DFT results

Cu in Fm-3m, cleavage through a sheet of Al on Cu sites in the (100) plane, 3.92 Al per nm² or 1 per 4 primitive cells of the plane, neutral cell, cut between atomic planes 1.79 Å apart, with Al on the relaxed surface after cleaving; r²SCAN; work function (of the face with Al): 4.54 eV